PBE+D3(BJ) gives a neutral Zn vacancy (V_Zn) in ZnAl2SiO6 (P-3m1) (40-atom simulation cell, with respect to the elemental phases) a formation energy E_f of 5.45 eV.
DFT (PBEsol) gives a neutral Se vacancy (V_Se) (site 3 of 4) in Hg4TiGeSe8 (C2) (28-atom simulation cell, with respect to the elemental phases) a formation energy E_f of 1.63 eV.
SCAN predicts that a neutral Rh vacancy (V_Rh) in Rh3Al (P63/mmc) (supercell of 24 atoms, under rhodium-rich conditions) (remark: doubtful: it includes the strain energy of another functional's geometry) has a formation energy E_f of 1.82 eV.
DFT (PBEsol) gives a neutral Pt-on-Sc antisite defect (Pt_Sc) in CaScPt4 (F-43m) (24-atom simulation cell, with respect to the elemental phases) a formation energy E_f of 2.62 eV.
DFT-LDA predicts that a neutral Ir vacancy (V_Ir) in IrPdGe (P4/nmm) (24-atom simulation cell, with respect to the elemental phases) (remark: doubtful: it includes the strain energy of another functional's geometry) has a formation energy E_f of 0.87 eV.
DFT (PBEsol) predicts that a neutral Hf-on-Nb antisite defect (Hf_Nb) in Hf2Ti2NbN5 (Imm2) (50-atom simulation cell, with respect to the elemental phases) has a formation energy E_f of -1.38 eV.
DFT (PBEsol) gives a neutral Sb vacancy (next to 6 Te) in a sheet of GeSb2Se2Te2 (28-atom cell, from the pure elements) (remark: doubtful) a formation energy E_f of 0.90 eV.
PET-OMAD-S (machine-learned potential) predicts that a neutral N interstitial in Zr2CN (Pmmm) (under +3% of biaxial strain in the (100) plane ({110} on the underlying cubic axes), 32-atom cell, from the pure elements) has a formation energy E_f of 1.64 eV.
r2SCAN meta-GGA predicts that a neutral S vacancy in Pb4SSe3 (P4/mmm) (32-atom cell, from the pure elements) has a formation energy E_f of 2.54 eV.
MACE-MPA-0 (machine-learned potential) predicts that a neutral Al vacancy (V_Al) (site 6 of 6) in Ta2NbWAl12 (Pmmm) (32-atom simulation cell, with respect to the elemental phases) has a formation energy E_f of 2.11 eV.
PET-OMat-S (machine-learned potential) gives a neutral Li vacancy (next to 1 Br and 5 Cl) in Li4Cl3Br (Cmmm) (32-atom cell, from the pure elements) a formation energy E_f of 3.44 eV.
r2SCAN+D3(BJ) predicts that a neutral Y-on-Sc antisite defect (Y_Sc) (site 2 of 2) in Sc2YInAl2N6 (P1) (36-atom simulation cell, with respect to the elemental phases) (remark: doubtful: it includes the strain energy of another functional's geometry) has a formation energy E_f of 0.32 eV.